DFT results

crystal; space group; system; measured; theory; remark; result
Lu6AsS4; Cmcm; -; -; DFT (PBEsol); -; heat of formation -1.7 eV/atom
LaRuC2; P4_1; -; -; vdW-DF; doubtful: it includes the strain energy of another functional's geometry; heat of formation -0.3 eV/atom
Sn3Cl8; P2_1/c; -; -; r2SCAN+rVV10; -; V/N 27 Å^3/atom
MgHg4S2Se3; R3m; under biaxial strain of -2.25% in the (0001) plane; -; r2SCAN meta-GGA; -; calculated band gap Eg 0.0 eV
CS2 (carbon disulfide); Cmce; P = 2 GPa; -; r2SCAN+D3(BJ); -; relative enthalpy ΔH vs. the P42/mnm polymorph -23.09 meV atom⁻¹
Pd6AlSb; Cmmm; -; -; HSE06 hybrid DFT; doubtful: it includes the strain energy of another functional's geometry; heat of formation -0.7 eV/atom
Hf2ZrTi3Ge2Si; Amm2; on the lattice of ZrNb2Ti3Ge2Si; -; r2SCAN meta-GGA; -; density of electronic states g(E) within roughly 0.2 eV on either side of the Fermi level 0.490 states/eV per atom
C12H12O4; C2/m; P = 1.5 GPa; -; r2SCAN+D4; -; calculated band gap Eg 4.7 eV
ordered Sn1.5Si2.5Pb3; R3m; -; -; DFT (PBEsol); -; calculated band gap Eg 0.0 eV
Co (cobalt); Pm-3n; -; Co (P63/mmc): ordered moment 1.72 μB (for Co, 0 K, neutron diffraction); HSE06 hybrid DFT; doubtful: the run may have ended in a false, metastable or unconverged electronic or spin state; "density of electronic states g(E) within roughly 0.2 eV on either side of the Fermi level 0.417 states/eV per atom; spin polarisation near the Fermi level -51.17 %; largest atomic spin magnetic moment 2.188 μ_B"
BaSr3SeTe3; Amm2; under biaxial strain of +2% in the (010) plane, other dimensions fixed; -; HSE06 hybrid DFT; -; calculated band gap Eg 2.6 eV
ZnN6; C2; -3% biaxial strain in the (001) plane; -; PET-MAD-S 1.6+D3(BJ) (machine-learned potential); -; "strain-induced change in total energy 4.072 meV atom⁻¹; avg. in-plane stress (+ = tension) -1.571 GPa"
Sr2BiI; R-3m; -; -; r2SCAN meta-GGA; -; Debye temperature ΘD from the average sound velocity 155.9 K
WCo4Ga3; P4/mmm; -; -; HSE06 hybrid DFT; doubtful: a missing or small moment may come from starting with too little spin, or none; density of electronic states g(E) within roughly 0.2 eV on either side of the Fermi level 0.182 states/eV per atom
InGaNSb; P3m1; P = 3 GPa; -; r2SCAN meta-GGA; -; density of electronic states g(E) within roughly 0.2 eV on either side of the Fermi level 0.247 states/eV per atom
YHfZr6Cu4; I4mm; -; -; r2SCAN+SOC; -; density of electronic states g(E) within roughly 0.4 eV on either side of the Fermi level 0.664 states/eV per atom